Within r2SCAN+D4, Be4B [P4/nmm] is found to have a bulk modulus B of 142 GPa. Experiment gives it a bulk modulus of 132 GPa (ceramic, contains BeO and BeB2 impurities and some porosity).